With DFT (r2SCAN), we obtain for Y$_{2}$FeC$_{2}$ (C2/m) a highest magnetic moment on any atom of 2.01 Bohr magnetons, a saturation magnetic polarisation J$_{s}$ of 0.00 T, an absolute value of the spin polarization at E$_{F}$ of 0.00 % and an E(lowest non-FM order) − E(FM) of -146 meV per magnetic atom.
With r2SCAN+rVV10, we obtain for CuHg$_{2}$Te$_{3}$ (Imm2) an enthalpy of formation of -0.11 eV/atom.
With DFT (r2SCAN), we obtain for Sr$_{2}$AuGe$_{3}$ (C2/m) an enthalpy of formation of -0.72 eV/atom.
Calculations on MgCdGe$_{2}$P$_{4}$ (I-4) with r2SCANh yield a volume of 22.1 Å³ per atom.
With hybrid DFT (HSE06), we obtain for BaTiN2 (P4/nmm) a phonon thermal conductivity along a at 300 K from the BTE with HSE06 force constants of 10.64 W/m·K, a κ$_{ph}$,b (300 K, HSE06 BTE) of 10.64 W/m·K, a lattice thermal conductivity along the c axis at 300 K (BTE, HSE06) of 6.73 W/m·K, a thermal-conductivity-weighted median phonon mean free path at 300 K from HSE06 BTE calculations of 30.6 nm, an average lattice thermal conductivity without isotope scattering at 300 K from the Boltzmann transport equation using HSE06 of 9.41 W/m·K and a four-phonon scattering rate normalized to the total rate for heat-carrying phonons at 300 K (BTE at the HSE06 level) of 5.7 %.
With r2SCAN+U, we obtain for PdCr$_{2}$O$_{6}$ (P4$_{2}$/mnm) a highest magnetic moment on any atom of 1.85 Bohr magnetons, a saturation magnetic polarisation J$_{s}$ of 0.53 T, an absolute value of the spin polarization at E$_{F}$ of 100 % and an E(lowest non-FM order) − E(FM) of 4 meV per magnetic atom.
Calculations on TiO$_{2}$ (P2$_{1}$/m) with DFT (r2SCAN) yield a lattice thermal conductivity along the most conductive direction at 300 K (BTE, r2SCAN) of 10.20 W/m·K.
With r2SCAN+rVV10, from the optical spectrum, we obtain for Sc$_{3}$P$_{2}$ (Pnma) a Drude plasma frequency of 1.92 eV.
With DFT (r2SCAN), we obtain for NaTbSe$_{2}$ (R-3m) a volume of 25.7 Å³ per atom.
Calculations on the (310) surface of Mg3SnO (Pm-3m) with DFT (r2SCAN) yield a specific surface energy of 0.92 J/m2.
Calculations on Al$_{4}$B$_{6}$O$_{15}$ (R3) with r2SCAN0 yield an enthalpy of formation of -2.95 eV/atom.
With DFT (r2SCAN), we obtain for Zr$_{4}$NbTe$_{4}$ (I4/m) an enthalpy of formation of -0.93 eV/atom.